Computed values

an In3Zr/a-HfO2 gate stack was studied in r2SCAN meta-GGA (remark: a learned potential made the glass), where its work function of the parted electrode equals 3.87 eV and its unrelaxed work of separation equals 1.07 J/m².